RbOH (Cmcm): calculated and measured properties

### Density
| source | value | notes |
|---|---|---|
| DFT-r2SCAN | 3.361 g/cm³ | calculated |
| DFT-PBE | 3.07 g/cm³ | calculated |
| measured | 3.203 g/cm³ | B33 |